Computed values

When Li2CdSi (F-43m, #216) is calculated with HSE06, the calculated minimum direct band gap is 1.302 eV. We ran MACE-MPA-0 (machine-learned potential) on Fe7Co (Pmmm, #47) and found that its enthalpy of formation is -0.02 eV atom⁻¹. When Ca2CrP3 (P-1, #2) is calculated with PBEsol, the Debye temperature derived from elastic moduli is 379.7 K. We ran PET-OMat-S (machine-learned potential) on Mn2CuCd (F-43m, #216) and found that its VRH shear modulus G is 25.91 GPa, its E_Hill is 70.52 GPa, its elastic constant C11 is 90.11 GPa, its elastic constant C12 is 81.80 GPa, its elastic constant C44 is 67.73 GPa and its ν_H is 0.361. When Pb3Sn2BeTe6 (C2/m) is calculated with PBEsol, the enthalpy of formation is -0.22 eV atom⁻¹. We ran r²SCAN on Cr2TaNbC4 (Imma, #74) (Imma chemical order, 62% hetero-pairs) (remark: not the ground state) and found that its average volume per atom is 10.3 Å³ per atom. When ScNi4Zn (F-43m) (-0.75% biaxial strain in the (001) plane) is calculated with MACE-MPA-0 (machine-learned potential), the average volume per atom is 12.9 Å³ per atom. We ran r²SCAN on Cu2CdGeTe4 (I-4, #82) (-3% (001) biaxial strain) and found that its strain along the (001) plane normal is 3.521 %. When Mg4Cd4S7Se (P3m1, #156) is calculated with PET-OMat-S+D3(BJ) (machine-learned potential), the elastic constant C44 is 14.45 GPa, the ν_H is 0.369, the longitudinal acoustic velocity (polycrystalline average) is 4.647 km/s, the polycrystalline transverse sound velocity is 2.117 km/s and the Debye temperature derived from elastic moduli is 245.7 K. When Al2SnGeSb2Te8 (Pm, #6) is calculated with r2SCAN+rVV10, the mean distance between the aluminum site and the 6 closest atoms is 2.936 Å. We ran r2SCAN0 on SiCl4 (I-43m) (at 1 GPa) and found that its calculated energy gap is 8.31 eV. When Fe3CoPdNi (P3m1) is calculated with PET-OMat-S (machine-learned potential), the VRH shear modulus G is 48.92 GPa, the E_Hill is 133.8 GPa, the elastic constant C11 is 276.7 GPa, the elastic constant C12 is 125.8 GPa, the elastic constant C13 is 100.5 GPa and the elastic constant C33 is 301.5 GPa. When Ge5SSe3Te (I4mm, #107) is calculated with LAK, the average electron effective mass is 0.21 m_e. We ran PBEsol on Cu4AlInS6 (Cm, #8) (uniaxial strain ε = +2% along [001]) and found that its N(E) within ~0.4 eV of E_F is 0.500 states/eV per atom, its energy difference ΔE with respect to the unstrained lattice is 1.789 meV/atom and its uniaxial stress (+ tensile, − compressive) is 1.553 GPa. We ran PBEsol on HfAuCuIn (F-43m, #216) (lattice parameters set to HfPdCuIn values) and found that its ν_H is 0.389. When LiRhS2 (R-3m, #166) is calculated with PBEsol (remark: doubtful), the one-third of the trace of the high-frequency dielectric tensor is 13.24 and the directionally averaged long-wavelength refractive index is 3.639. When Fe4SnC2Se (P-6m2, #187) is calculated with PBEsol, the magnetization M is 0.47 μ_B/atom. When Ag2TiSSe2 (Cmc21, #36) is calculated with r²SCAN, the direction-averaged hole mass m_h (harmonic mean) is 0.571 m_e. When HgCdSeTe (P-4m2, #115) (Pmm2 chemical order, 33% hetero-pairs) is calculated with PBEsol, the average volume per atom is 31.4 Å³ per atom. We ran PET-OMat-S (machine-learned potential) on anticotunnite dimagnesium silicide (uniaxial strain ε = -0.8% along [001]) and found that its energy difference ΔE with respect to the unstrained lattice is 0.359 meV/atom and its uniaxial stress (+ tensile, − compressive) is -0.759 GPa. We ran PET-OMat-S (machine-learned potential) on CsTiSe2 (C2/c, #15) (remark: without LO-TO splitting) and found that its maximum zone-center phonon frequency (no LO-TO splitting) is 343 cm-1. When HfZrSnSe6 (P312) is calculated with r2SCAN+rVV10, the unit-cell parameter a is 6.580 Å, the length of lattice vector c is 6.267 Å, the ρ is 6.093 g cm⁻³ and the nearest-neighbor distance averaged over all atoms is 2.683 Å. When HfCo5 (F-43m) is calculated with HSE06, the enthalpy of formation is -0.20 eV atom⁻¹. When Y8InSb3Te4 (R-3m, #166) is calculated with MACE-MPA-0 (machine-learned potential), the enthalpy of formation is -1.20 eV atom⁻¹.